Simulation summary

When Y3InTe2 (Immm) is calculated with r²SCAN+rVV10, the shear modulus is 34 GPa and the E is 85 GPa.
When SrMg9Ag3 (C2/m) is calculated with RPBE (remark: −0.15 eV and −0.36 eV on other faces), the H adsorption energy (RPBE) is -0.37 eV.